* reaction cyclo[C(CF3)CHC(CF3)OSiHO]* → SiHOC(CF3)(CHC(CF3)(O))* on Ir(211): rev-vdW-DF2 O-Si distance in the transition state (breaking bond) 2.21 Å, magnitude of the transition state's imaginary frequency (rigid slab) 74 cm-1, net Bader charge on the adsorbate in the transition state 0.13 e, zero-point correction to the forward barrier -0.03 eV
* Ni2H [P-3m1]: rev-vdW-DF2 shortest H-H distance 2.537 Å, shortest H-Ni distance 1.826 Å, shortest Ni-Ni distance 2.497 Å
* Ag on Te's site in free-standing monolayer 2H-MoTe2: r2SCAN+rVV10 (remark: such values missed their lab check) transition level above valence band (+1/0) 0.26 eV, transition level below conduction band (+1/0) 0.91 eV, transition level relative to the vacuum level (+1/0) -4.81 eV, transition level above valence band (0/-1) 0.90 eV, transition level below conduction band (0/-1) 0.28 eV, transition level relative to the vacuum level (0/-1) -4.18 eV
* bare Mo(110), tetrakis(dimethylamido)hafnium adsorbed on a full inhibitor layer of ethanol (bound by EtOH → C2H5O* + ½ H2; 5.9 per nm²), less one molecule per cell,, 1.54 nm² cell: r2SCAN+rVV10 (remark: not checked against measurements; the reference layer relaxed to a lower form) molecular adsorption energy (negative if bound) -0.66 eV